According to LAK with a full core hole on r2SCAN geometries, an O atom (of a hydroxyl; neighbours Zn at 2.03 Å (which has 4 O), Zn at 2.11 Å (4 O), Zn at 2.12 Å (4 O); H at 0.971 Å; 0.97 Å from the defect) at interstitial H (charge +1; as a hydroxyl; nearest metals Zn at 2.5 Å, Zn at 2.6 Å, Zn at 2.6 Å, In at 2.7 Å and In at 3.2 Å) in a-InGaZnO4 at a low density of 5.24 g/cm³ (broadening of 1 eV, energy axis shifted so the ZnO peak matches experiment) (remark: not checked against measurements; a learned potential made the glass; includes a lasting rearrangement of the glass) has an absolute height of the 1st of 2 peaks in the oxygen K-edge absorption spectrum of 1.30 Mb and a σ_abs at O K-edge peak 2 of 2 of 1.18 Mb.